Formula & Symmetry & Case & Method & Result \\
\hline
CdNi2O4 & No. 166 & - & r2SCAN & calculated density 6.41 g cm⁻³; energy above the convex hull of competing phases 20 meV per atom; atomization energy per atom 4.22 eV atom⁻¹; density of states at the Fermi level 0.34 per eV per atom \\
La2Cu2O5 & Pbam & - & r2SCAN+U & calculated density 7.17 g cm⁻³; energy above the convex hull of competing phases 18 meV per atom \\
AlSiCN & P3m1 & - & r2SCAN & calculated density 3.25 g cm⁻³; energy above the convex hull of competing phases 40 meV per atom; atomization energy per atom 6.09 eV atom⁻¹ \\
BiMoN3 & No. 15 & no spin & r2SCAN & calculated density 6.72 g cm⁻³; atomization energy per atom 4.40 eV atom⁻¹ \\
Ge2MgNi3 & No. 191 & - & r2SCAN & calculated density 6.90 g cm⁻³; energy above the convex hull of competing phases 84 meV per atom; atomization energy per atom 4.14 eV atom⁻¹; density of states at the Fermi level 0.64 per eV per atom \\
BaInO3 & No. 221 & - & r2SCAN & calculated density 6.58 g cm⁻³; energy above the convex hull of competing phases 140 meV per atom; atomization energy per atom 4.60 eV atom⁻¹; density of states at the Fermi level 0.61 per eV per atom \\
ClCs4I & No. 166 & - & vdW-DF3-opt2 & calculated density 2.89 g cm⁻³; energy above the convex hull of competing phases 75 meV per atom; density of states at the Fermi level 0.44 per eV per atom \\
GeMoSiV5 & No. 25 & - & r2SCAN & calculated density 7.03 g cm⁻³; energy above the convex hull of competing phases 6 meV per atom; atomization energy per atom 5.12 eV atom⁻¹; density of states at the Fermi level 1.11 per eV per atom \\
Pt2Mo-type MoNi2 & - & - & OFR2 & calculated density 9.90 g cm⁻³; density of states at the Fermi level 0.72 per eV per atom \\
O5VW & No. 31 & - & r2SCAN+U & calculated density 5.77 g cm⁻³; energy above the convex hull of competing phases 56 meV per atom \\
S3Sc4 & No. 166 & - & r2SCAN & calculated density 3.45 g cm⁻³; energy above the convex hull of competing phases 27 meV per atom; atomization energy per atom 5.36 eV atom⁻¹; density of states at the Fermi level 0.44 per eV per atom \\
N4Nb3Sc & No. 221 & - & r2SCAN & calculated density 7.32 g cm⁻³; energy above the convex hull of competing phases 200 meV per atom; atomization energy per atom 6.72 eV atom⁻¹; density of states at the Fermi level 0.43 per eV per atom \\
BrCsO3 & No. 160 & - & r2SCAN & calculated density 4.30 g cm⁻³; atomization energy per atom 2.80 eV atom⁻¹ \\
B2MgMnO6V & No. 10 & - & r2SCAN & calculated density 3.80 g cm⁻³; atomization energy per atom 6.05 eV atom⁻¹ \\
Mo2O3 & No. 206 & - & r2SCAN+U & calculated density 6.41 g cm⁻³; energy above the convex hull of competing phases 86 meV per atom \\
BeMgO4Si & No. 146 & - & r2SCAN & calculated density 2.85 g cm⁻³; energy above the convex hull of competing phases 27 meV per atom; atomization energy per atom 6.08 eV atom⁻¹ \\